First-principles data

breakup of surface-bound CH<sub>3</sub>OH into adsorbed CH<sub>3</sub> and OH fragments on the (10-15) face of ruthenium already carrying 5.9 C<sub>2</sub>H<sub>5</sub> per square nanometer, cell cross-section 1.35 nm^2 by r2SCAN+rVV10//rev-vdW-DF2 (remark: not checked against measurements; the layer rearranges into a higher form than its reference, and a lower one may exist; the layer rearranges into a lower form than its reference; the layer has a lower arrangement that the search missed; the search may have missed a lower arrangement of the layer) -> ΔE<sub>rxn</sub> (species adsorbed separately) -0.41 eV
β-Si<sub>3</sub>N<sub>4</sub>(0001) with a NH<sub>2</sub> coverage of 6.0 nm⁻² and a NH coverage of 6.0 nm⁻², etch step (*N)HfF3 + HCl(g) → *NH + HfClF3(g) (HCl breaking the last Hf-N back bond; once the site has reacted with 2 HF; Hf in place of the reacting Si atom; the site also has a dative bond to *NH2), 1.50 nm^2 surface supercell by transition-state theory on r2SCAN+rVV10 (remark: this method missed its lab check on barriers; a higher saddle may lie on the way) -> log10(rate/s⁻¹) per free site, from the gas at 1 Torr and 250 °C -4.2, log10(rate/s⁻¹) per free site, from the gas at 1 Torr and 600 °C -1.7, lg(k/s⁻¹) at 25 °C, reactant already adsorbed -14.3, lg(k/s⁻¹) at 250 °C, reactant already adsorbed -2.7, lg(k/s⁻¹) at 600 °C, reactant already adsorbed 3.5
sinoite (Si<sub>2</sub>N<sub>2</sub>O), pair made of a N-on-O antisite defect and a F-on-O substitution, charge +1, spin 1/2, about Cs symmetry, nucleus: F with 2 Si at 1.78 to 1.79 Å, part of the defect, 3.04 Å from the atom with the most spin by HSE06 -> Voronoi spin population of the atom -0.001 electrons
Li+V co-substituted AlN in the zinc blende structure (cation site fractions: Li 8.33%, V 8.33%), unstressed, disorder represented by a single Al<sub>40</sub>Li<sub>4</sub>V<sub>4</sub>N<sub>48</sub> quasirandom cell by r2SCAN+rVV10 (remark: an electronic state is unsure) -> mean Bader charge on Al atoms 2.49 e, mean Bader charge on V atoms 1.98 e, mean Bader charge on Li atoms 0.87 e, mean Bader charge on N atoms -2.31 e